DFT results

When a neutral S vacancy (site 1 of 3) in Zn2Cd2S3Te (Pm, No. 6) (calculated in a cell of 32 atoms) is calculated with hybrid DFT (HSE06), the calculated widest band gap in the vicinity of the Fermi level is 2.212 eV and the calculated energy gap between occupied and unoccupied states is 2.212 eV. When the (100) surface of MnFeS3 (P21/m) (11.1 Å film) is calculated with PBEsol+DMFT, the largest local d moment surviving at long times in the paramagnet is 3.233 Bohr magnetons and the maximum short-time (τ = 0) d-shell moment is 3.461 Bohr magnetons. When the (010) facet of BaCs2I4 (C2/m, No. 12) (10.1 Å thin film) is calculated with HSE12 (remark: doubtful: it includes the strain energy of another functional's geometry), the surface energy is 0.2 J/m^2. When BaLaF5 (C2/c) is calculated with HSE03, the calculated widest band gap in the vicinity of the Fermi level is 8.980 eV and the calculated energy gap between occupied and unoccupied states is 8.980 eV. When a (001) film of PtN2 (about 12 Å thick, with P for the outermost N) is calculated with DFT (PBEsol), the average distance from each atom to its closest neighbor is 1.680 Å, the height difference Δz between the highest and lowest atoms is 11.39 Å and the nearest-neighbor distance between a substituted site and the rest of the film is 1.676 Å. When the (100) surface of HfAuN (I4/mmm) (7.7 Å film) is calculated with optB88-vdW, the work function φ is 3.8 eV. We ran GAM on Ni substituting for Co in Ga4CoCa (P2_1/m, No. 11) (1 out of 4) and found that its N(E) within ~0.4 eV of E_F is 0.454 states/eV per atom. We ran DFT (r2SCAN) on the (100) facet of Zr3Hf2YN6 (C2/m, No. 12) (13.7 Å thin film) and found that its surface energy is 1.7 J/m^2. When Zn substituting for Al in AgAlSSe (I212121) (1 in 8) is calculated with hybrid DFT (HSE06) (remark: doubtful), the net spin magnetic moment per cell is 0.990 Bohr magnetons. When the (110) surface of ScTi2Ru3 (P4/mmm) (8.7 Å film) is calculated with PET-MAD-S 1.6 (machine-learned potential), the surface energy is 2.6 J/m^2. We ran rMS-RPBEl on Hf substituting for Ti in Fe3TiC (Pm-3m, No. 221) (1 out of 8) (remark: doubtful: it includes the strain energy of another functional's geometry) and found that its substitutional energy is -0.1 eV. When Cd substituting for Pd (site 4 of 4) in InPd9Nb2 (P4/mmm, No. 123) (1 out of 18) is calculated with DFT (PBEsol), the N(E) within ~0.4 eV of E_F is 0.793 states/eV per atom.